{"formula": "Cu₂Ga₂Al", "sg": "P3̄m1", "case": "(0001) facet", "xc": "DFT (r2SCAN)", "surface energy σ [J m⁻²]": 0.79}
{"formula": "LiY₂CI₂", "sg": "P3̄m1", "case": "(101̄3) facet", "xc": "DFT (r2SCAN)", "surface energy σ [J m⁻²]": 0.53}
{"formula": "K2Ni3S2", "sg": "R-3m", "case": "(0001) surface, no spin", "xc": "DFT-PBE", "surface energy σ [J m⁻²]": 0.08}
{"formula": "LuAcPt", "sg": "P4/nmm", "case": "(001) facet", "xc": "r2SCAN+rVV10", "surface energy σ [J m⁻²]": 0.99}
{"formula": "Ir₂ZnAl", "sg": "Fm3̄m", "case": "(210) facet", "xc": "DFT (r2SCAN)", "surface energy σ [J m⁻²]": 2.60}
{"formula": "WMnB", "sg": "Pnma", "case": "(101) facet", "xc": "DFT (r2SCAN)", "surface energy σ [J m⁻²]": 3.10}
{"formula": "AcTc₄Si₂", "sg": "Cmmm", "case": "(010) facet", "xc": "DFT-PBE", "surface energy σ [J m⁻²]": 1.29}
{"formula": "Rh₂TlP₂", "sg": "I4/mmm", "case": "(001) facet", "xc": "r2SCAN+rVV10", "surface energy σ [J m⁻²]": 0.39}
{"formula": "YPd2Sb", "sg": "Fm-3m", "case": "(111) surface", "xc": "DFT (r2SCAN)", "surface energy σ [J m⁻²]": 1.04}
{"formula": "AcRhSi₃", "sg": "I4mm", "case": "(110) facet", "xc": "DFT (r2SCAN)", "surface energy σ [J m⁻²]": 1.22}
{"formula": "RaAl₂Ge₂", "sg": "I4/mmm", "case": "(103) facet", "xc": "DFT (r2SCAN)", "surface energy σ [J m⁻²]": 0.55}
{"formula": "HfZrO₂", "sg": "Cm", "case": "(110) facet", "xc": "DFT (r2SCAN)", "surface energy σ [J m⁻²]": 1.65}
{"formula": "LaNiAsO", "sg": "P4/nmm", "case": "(102) facet, non-spin-polarized", "xc": "DFT-PBE", "remark": "perhaps lowered by a distortion", "surface energy σ [J m⁻²]": 1.77}
{"formula": "Sr3NiRh", "sg": "R3m", "case": "(0001) surface", "xc": "r2SCAN+rVV10", "surface energy σ [J m⁻²]": 0.36}
{"formula": "BaTaO₂N", "sg": "P4/mmm", "case": "(201) facet", "xc": "r2SCAN+rVV10", "surface energy σ [J m⁻²]": 1.27}
{"formula": "NbIrGe", "sg": "Pnma", "case": "(001) facet", "xc": "DFT (r2SCAN)", "surface energy σ [J m⁻²]": 2.52}
{"formula": "2H-CdI₂", "case": "(011̄3) facet", "xc": "r2SCAN+rVV10", "surface energy σ [J m⁻²]": 0.18}
{"formula": "Pr₂FeCoSi₆", "sg": "Amm2", "case": "(011) facet, non-spin-polarized", "xc": "DFT (r2SCAN)", "surface energy σ [J m⁻²]": 1.33}
{"formula": "K2Zr3Se6", "sg": "C2/m", "case": "(001) surface, another cut", "xc": "DFT-PBE", "surface energy σ [J m⁻²]": 0.46}
{"formula": "Y₃In₅", "sg": "Cmcm", "case": "(111) facet", "xc": "DFT-PBE", "surface energy σ [J m⁻²]": 0.81}
{"formula": "AcCuC", "sg": "C2/m", "case": "(201) facet", "xc": "DFT (r2SCAN)", "surface energy σ [J m⁻²]": 0.82}
{"formula": "CsSc₅AlTe₂", "sg": "P4/mmm", "case": "(001) facet, differently terminated", "xc": "DFT-PBE", "surface energy σ [J m⁻²]": 0.38}
{"formula": "Ta₉O₂₁(AsO₄)", "sg": "I4̄", "case": "(100) facet", "xc": "DFT (r2SCAN)", "surface energy σ [J m⁻²]": 1.42}
{"formula": "B2 RhBe", "case": "(110) facet", "xc": "DFT-PBE", "surface energy σ [J m⁻²]": 2.27}
{"formula": "AlB2-type UB₂", "case": "(101̄0) facet", "xc": "DFT-PBE", "surface energy σ [J m⁻²]": 3.04}
{"formula": "ScZr2Te6", "sg": "P-31m", "case": "(0001) surface", "xc": "DFT-PBE", "surface energy σ [J m⁻²]": 0.03}
{"formula": "ThSn2O4", "sg": "I4/mmm", "case": "(001) surface", "xc": "vdW-DF-cx", "surface energy σ [J m⁻²]": 0.26}
{"formula": "L21 ScCu₂Al", "case": "(110) facet", "xc": "r2SCAN+rVV10", "surface energy σ [J m⁻²]": 1.80}
{"formula": "CsRb₂BN₂", "sg": "P4₂/mnm", "case": "(112) facet", "xc": "r2SCAN+rVV10", "surface energy σ [J m⁻²]": 0.42}
{"formula": "LaNi4Pb", "sg": "F-43m", "case": "(110) surface", "xc": "r2SCAN+rVV10", "surface energy σ [J m⁻²]": 1.19}
{"formula": "BaAu₅", "sg": "P6/mmm", "case": "(112̄1) facet", "xc": "DFT (r2SCAN)", "surface energy σ [J m⁻²]": 0.71}
{"formula": "Mg₂Ni₅CuB", "sg": "I4mm", "case": "(101) facet, non-spin-polarized", "xc": "DFT (r2SCAN)", "surface energy σ [J m⁻²]": 2.00}